- HfS₈Si₂Ti (I4̄m2), -0.75% uniaxial strain parallel to [100]: r2SCAN volume 20.0 Å³/atom
- MgPb₂Se₄Sn (C2/m), under an applied pressure of 1 GPa: r2SCAN volume 26.3 Å³/atom
- Au₂ScZn (Fm3̄m): PET-OMAD-S (machine-learned potential) volume 16.9 Å³/atom
- VMo2 (I4/mmm): PBEsol volume 14.5 Å³/atom
- Co₂GeSi₂ (P3̄m1): r2SCAN volume 12.3 Å³/atom
- KPS (P2₁/m): SCAN volume 26.9 Å³/atom
- CaO₈Sc₄Sr (F4̄3m), (110) biaxial strain, ε = +2.25%: HSE06 volume 14.1 Å³/atom
- CaO₆Sc₂Sn (R3): r2SCAN volume 12.4 Å³/atom
- OSZr₂ (P6₃/mmc): LDA volume 14.0 Å³/atom
- rhombohedral nickel carbide: SG4 volume 9.5 Å³/atom
- Y2Ni2Te (P-6m2): r2SCAN volume 22.2 Å³/atom
- Cu₂O₄Si (I4̄2d), (001) biaxial strain, ε = +1.6%: PET-OMat-S (machine-learned potential) volume 11.6 Å³/atom